[DFT (r2SCAN)] Sc₂MnNi₃ [R3̄m]: total magnetic moment per atom = 0.57 Bohr magnetons per atom
[hybrid DFT (HSE06)] ZrNbN₃ [Pnma]: total magnetic moment per atom = 0.00 Bohr magnetons per atom
[DFT (r2SCAN)] Mg8ScIr7F48 [R-3] (remark: the magnetic order is undecided): total magnetic moment per atom = 0.12 Bohr magnetons per atom
[DFT (r2SCAN)] Sr₃PbCl₈ [I4/mmm]: total magnetic moment per atom = 0.00 Bohr magnetons per atom
[r2SCAN+U] Li₃CrV₂O₆ [C2/m]: total magnetic moment per atom = 0.00 Bohr magnetons per atom
[DFT (r2SCAN)] Zr₄Co₂N [Fd3̄m]: total magnetic moment per atom = 0.00 Bohr magnetons per atom
[DFT (r2SCAN)] Pr₇Ni₈AlBi₈ [F4̄3m] (remark: 4f moments left out): total magnetic moment per atom = 0.00 Bohr magnetons per atom
[DFT (r2SCAN)] BABF [P6₃/m]: total magnetic moment per atom = 0.00 Bohr magnetons per atom